Crystal	Space group	System	Functional	Remark	Result
BaInP	Pnma	(100) surface, ending in In over In and, on the other side, ending in Ba over P	r²SCAN+rVV10	-	averaged surface energy E_surf 0.78 J/m^2; average tensile surface stress (τ_11 + τ_22)/2 0.9 N/m
PbSnTe2	R3m, #160	Sb dopant on a Sn site, growth conditions giving the lowest defect formation energy	r²SCAN+rVV10 with HSE06 band edges	further charges may be stable	energy of defect formation with the Fermi level at the gap centre 0.43 eV
BaAg2O2	I41/amd	(101) surface, ending in half a plane of Ag over BaO	DFT-r2SCAN	-	outward relaxation of surface Ag atoms relative to the slab center -0.70 angstrom
monoclinic HfO2	P21/c	C on O's site next to In on Hf's site	DFT-HSE06	the host may rearrange around C_O–In_Hf(+5); the host may rearrange around C_O(+6); C_O(+6) may not be converged; the host may rearrange around In_Hf(+1)	complex binding energy (positive means attraction) for Fermi level at the host's own trapped hole's level 1.25 eV
F6PdZn	R-3, #148	Li dopant on a Zn site	r²SCAN with HSE06 band edges	further charges may be stable	number of singly occupied orbitals in the 0 charge state 1; number of singly occupied orbitals in the -1 charge state 0.00
(10-14)-oriented MgSe surface	R3m, #160	Se termination above Mg, from the bulk band edges	DFT-HSE06	-	EA 2.9 eV
Al2O3	Pbcn	-	r²SCAN with HSE06 band edges	-	p-type pinning energy E_pin(p) − E_VBM 1.22 eV
GdTi0.5Sc0.5O3	Pnma, #62	random mixed crystal	r²SCAN+U	-	mean absolute spin magnetic moment within Gd atomic spheres 6.84 μ_B; mean absolute spin magnetic moment within Ti atomic spheres 0.67 μ_B